compound	system	theory	remark	result
the reaction Rh(acac)(CO)2* + H* → Rh(CO)2* + Hacac* on Rh(211)	Hacac: acetylacetone (enol), acac: acetylacetonate	optB88-vdW//rev-vdW-DF2	this method puts whole depositions too far uphill	reaction energy with each species adsorbed separately 0.05 eV
organosilicate glass (SiCOH) with CH3/Si = 2/3 (Si27C18O45H54 model)	reaction Si-O + CH3OH → Si-OCH3 + H-O of one molecule with one Si-O bond, site-averaged over 3 representative bonds	r2SCAN on r2SCAN+rVV10 geometries	the same calculation in r2SCAN+rVV10 missed its lab check on reaction energies; the glass is a bond-switching model	E(product) − E(empty glass) − E(free molecule) 0.42 eV
4H-SiC(000-1) with bilayer-height steps and H termination away from the reaction site	reaction H(g) + NH2* → NH* + H2(g) (abstraction by a radical) at a surface Si atom at a step's edge, adjacent Si-H group, surface supercell of 2.62 nm²	r2SCAN+rVV10	not checked against measurements	reaction energy ΔE, separated reactants → separated products 0.13 eV
CNH2(ads) → NH2(ads) + C(ads) on Si-terminated Mo3Si(110)	-	optB88-vdW//rev-vdW-DF2	not checked against measurements	reaction energy with each species adsorbed separately 0.06 eV
a-Si3N4 with 4.3 NH2/nm² and 4.3 NH/nm²	reaction Ru(PhEt)(Et-chd) → Ru(PhEt)* + Et-chd (Ru(PhEt)(Et-chd) = (1-ethyl-1,4-cyclohexadiene)(ethylbenzene)ruthenium) at a full inhibitor layer of acetic acid (bound by AcOH + NH2* → C2H3O2* + NH3; 4.3 per nm²), 1.16 nm² surface unit cell	optB88-vdW//r2SCAN+rVV10	not checked against measurements; a spectator ligand has slipped on or left its metal; its edge-sharing tetrahedra may be unusually reactive; one patch of a glass that a learned potential made; the separated products may be too high; the slab has a lower form	overall reaction energy, separated reactants to separated products 1.96 eV
bond scission of adsorbed CH3N(CH3)CH2C(CH3)O that gives CH3N(CH3)CH2C(CH2)O* and H* on copper (111)	-	optB88-vdW//rev-vdW-DF2	not checked against measurements	reaction energy with each species adsorbed separately 0.30 eV
Mo (110), bare	reaction Mo(CO)6 → Mo(CO)5* + CO* at a full inhibitor layer of 2,2,6,6-tetramethyl-3,5-heptanedione (enol) (bound by Hthd → C11H19O2* + ½ H2; 1.3 per nm²), less one molecule per cell,, 1.54 nm² surface unit cell	r2SCAN+rVV10	not checked against measurements	energy of the adsorbed products relative to the separated reactants -5.87 eV
amorphous SiO2 surface with an OH density of 4.1 nm⁻²	reaction [C4H7O2]* + Hf(NMe2)4 → NMe2* + [C4H7O2]Hf(NMe2)3 (Hf(NMe2)4 = tetrakis(dimethylamido)hafnium) at a full inhibitor layer of butanoic acid (bound by nPrCOOH + OH* → C4H7O2* + H2O; 3.4 per nm²), 1.45 nm² surface unit cell	rev-vdW-DF2//r2SCAN+rVV10	not checked against measurements; one patch of a glass that a learned potential made; the separated products may be too high; the slab has a lower form	overall reaction energy, separated reactants to separated products -0.28 eV
NH2/NH3-terminated AlN(0001), with NH2 on 3/4 and NH3 on 1/4 of the topmost Al atoms	reaction N-H* + MoO2Cl2 → N-MoO2Cl* + HCl, 1.00 nm² surface unit cell	ωB97M-V//r2SCAN+rVV10	not checked against measurements; other bonds change too; the adsorbed by-product has given its proton to another atom; the polar slab has an unscreened field	energy of the adsorbed products relative to the separated reactants -1.00 eV; reaction energy for desorption of the gaseous product 0.77 eV
otherwise clean Si(001)-2×1 with its in-plane lattice constant strained by +1.5%	reaction SiH2* → SiH* + H* (decomposition of an adsorbed fragment; the group's H moves to a surface Si atom that is bonded to its site) bridging neighbouring atoms of two dimers in one row (Si and Si), surface cell area 2.44 nm²	r2SCAN+rVV10	not checked against measurements; a bare dimer is flat rather than buckled in some state; a state with two lone dangling bonds may have a lower, spin-polarized form; on this stretched face a flat dimer may be lower	energy change of the reaction 0.12 eV
AlHI2* → AlHI* + I* on the Al-terminated θ-CuAl2(001) surface	-	rev-vdW-DF2	this method puts whole depositions too far uphill	reaction energy with each species adsorbed separately 0.01 eV
hydroxylated (-111) surface of monoclinic ZrO2, with 4.5 bridging OH groups per nm²	reaction [C6H6N]* + Ru(EtCp)2 → EtCp* + [C6H6N]Ru(EtCp)* (Ru(EtCp)2 = bis(ethylcyclopentadienyl)ruthenium) at a full inhibitor layer of aniline (bound by aniline + OH* → C6H6N* + H2O; 2.3 per nm²), 1.33 nm² surface unit cell	r2SCAN+rVV10	not checked against measurements	energy of the adsorbed products relative to the separated reactants 0.95 eV
amorphous HfO2 surface with an OH density of 6.7 nm⁻²	reaction [C4H4N]* + HfCl4 → Cl* + [C4H4N]HfCl3 at a full inhibitor layer of pyrrole (bound by pyrrole + OH* → C4H4N* + H2O; 3.3 per nm²), 1.19 nm² surface unit cell	r2SCAN+rVV10	not checked against measurements; one patch of a glass that a learned potential made; other bonds change too	overall reaction energy, separated reactants to separated products -0.10 eV
SiFI2(a) → SiI2(a) + F(a) on the Si-terminated (112) face of the tetragonal polymorph of MoSi2	-	rev-vdW-DF2	not checked against measurements; a pose with a barely broken bond is lower	reaction energy with each species adsorbed separately -0.28 eV
reaction Ti(CH3NCH2)(N(CH3)2)* → Ti(N(CH3)2)* + CH3NCH2* on Si-terminated C49-TiSi2(021) (axes a < c < b)	-	r2SCAN+rVV10//rev-vdW-DF2	this method puts whole depositions too far uphill	reaction energy with each species adsorbed separately 0.08 eV
decomposition SiN(CH3)2* ⟶ N(CH3)2* + Si* over Si-terminated CoSi2(111)	-	optB88-vdW//rev-vdW-DF2	not checked against measurements	reaction energy with each species adsorbed separately 0.04 eV
bond scission of adsorbed CH3N that gives CH2N* and H* on cobalt (0001)	-	rev-vdW-DF2	not checked against measurements	reaction energy with each species adsorbed separately 0.08 eV
the reaction Ir(acac)* → Ir(CH3C(O)CC(CH3)O)* + H* on Ir(111)	acac: acetylacetonate	RPBE//rev-vdW-DF2	this method puts whole depositions too far uphill	reaction energy with each species adsorbed separately 0.08 eV
Ru (0001), bare	reaction RuO4 → RuO3* + O* at a full inhibitor layer of ethanethiol (bound by EtSH → C2H5S* + ½ H2; 6.3 per nm²), less one molecule per cell,, 1.57 nm² surface unit cell	rev-vdW-DF2//r2SCAN+rVV10	not checked against measurements; the inhibitors move aside, over an unknown barrier	energy of the adsorbed products relative to the separated reactants -3.46 eV
W (110), bare	reaction Mo(cht)(CO)3 → C10H7MoO3* + H* (by C-H scission; Mo(cht)(CO)3 = tricarbonyl(cycloheptatriene)molybdenum) at a full inhibitor layer of bis(dimethylamino)dimethylsilane (bound by SiMe2(NMe2)2 → SiC4H12N* + C2H6N*; 1.3 per nm²), 1.48 nm² surface unit cell	optB88-vdW//r2SCAN+rVV10	not checked against measurements; the inhibitors move aside, over an unknown barrier	energy of the adsorbed products relative to the separated reactants -0.52 eV
clean (110)-oriented InAs surface	reaction N (adatom) + As (top layer) → N (top layer) + As (adatom) (an adatom's exchange into the top layer), surface cell area 1.57 nm²	HSE06-D3(BJ)//r2SCAN+rVV10	not checked against measurements	energy change of the reaction 0.66 eV; ΔEr to the product at the lowest-energy site found 0.11 eV
H atom transfer from adsorbed CH3CHC to the Si-terminated NiSi2(111) surface, leaving CH2CHC*	-	rev-vdW-DF2	not checked against measurements	reaction energy with each species adsorbed separately 0.08 eV
Br atom transfer from adsorbed SiBr3Cl to the Si-terminated TaSi2(10-12) surface, leaving SiBr2Cl*	-	rev-vdW-DF2	not checked against measurements	reaction energy with each species adsorbed separately -1.36 eV
reaction Ni(tmeda)Cl2* → Ni(CH3N(CH2)CH2CH2N(CH3)CH3)Cl2* + H* on Al/Ni-terminated NiAl(110)	tmeda: tetramethylethylenediamine	optB88-vdW//rev-vdW-DF2	this method puts whole depositions too far uphill	reaction energy with each species adsorbed separately -0.12 eV